Compound & Symmetry & Method & Result \\
\hline
Gd$_{2}$CI & R$\bar{3}$m & r2SCAN & density 7.92 g cm⁻³; E$_{hull}$ (compound itself excluded from the hull) 15 meV per atom; atomization energy per atom 5.12 eV/atom; electronic density of states at the Fermi level N(E$_{F}$) 0.24 per eV per atom \\
RuCoMnAs & P4/nmm & r2SCAN & density 9.48 g cm⁻³; atomization energy per atom 4.48 eV/atom; electronic density of states at the Fermi level N(E$_{F}$) 0.323 per eV per atom \\
SrK$_{4}$As$_{2}$ & R$\bar{3}$m & r²SCAN+rVV10 & density 2.16 g cm⁻³; E$_{hull}$ (compound itself excluded from the hull) 214 meV per atom; atomization energy per atom 2.17 eV/atom; electronic density of states at the Fermi level N(E$_{F}$) 0.14 per eV per atom \\
Ce3Pd3Bi4 & I-43d & r2SCAN & density 10.14 g cm⁻³; E$_{hull}$ (compound itself excluded from the hull) 33 meV per atom; atomization energy per atom 4.23 eV/atom; electronic density of states at the Fermi level N(E$_{F}$) 0.89 per eV per atom \\
Y$_{3}$CHSe$_{2}$ & P6$_{3}$/mmc & r2SCAN & density 5.54 g cm⁻³; atomization energy per atom 5.42 eV/atom \\
Ga$_{2}$Ni$_{2}$Ca & I4/mmm & LDA & density 6.36 g cm⁻³; electronic density of states at the Fermi level N(E$_{F}$) 0.64 per eV per atom \\
WOBr$_{4}$ & I4 & PBE & density 4.35 g cm⁻³; E$_{hull}$ (compound itself excluded from the hull) -26 meV per atom; atomization energy per atom 3.75 eV/atom \\
Pd$_{3}$Mn$_{4}$CaO$_{12}$ & Im$\bar{3}$ & PBE & density 6.39 g cm⁻³; E$_{hull}$ (compound itself excluded from the hull) 100 meV per atom; atomization energy per atom 4.69 eV/atom \\